DFT results

With rev-vdW-DF2, we obtain for the reaction CH3C(O)CHCCH2* + O* → CH3C(O)CHCCH* + OH* on Mo(321) (remark: this method missed its lab check) a ΔE‡ from the separately adsorbed reactants of 1.21 eV. With r2SCAN+rVV10//rev-vdW-DF2, we obtain for *CH2CH + *O → *C2H2 + *OH on Ru(10-11) (remark: the same calculation in rev-vdW-DF2 missed its lab check) a ΔE‡ from the separately adsorbed reactants of 0.95 eV. With r2SCAN+rVV10//rev-vdW-DF2, we obtain for cyclo[CH(O)CHCHCHCH]_ad + O_ad → cyclo[CCHCH(O)CHCH]_ad + OH_ad on the (211) surface of Ir (remark: the same calculation in rev-vdW-DF2 missed its lab check; a much lower path may exist) a ΔE‡ from the separately adsorbed reactants of 2.16 eV. With optB88-vdW//rev-vdW-DF2, we obtain for RhCl(CO)2* + B* → Rh(CO)2* + BCl* over Rh(111) at an B precoverage of 23.8 per nm² (slab cell with a surface area of 1.01 nm²) (remark: the same calculation in rev-vdW-DF2 missed its lab check on clean surfaces' barriers; the surface itself rearranges; an adsorbed state may be short-lived; it may split as it lands; the layer has a lower arrangement that the search missed; the barrier may be too high, as the path starts above the reactants' lowest state; the layer rearranges into a lower form than its reference) a ΔE‡ from the separately adsorbed reactants of 1.84 eV.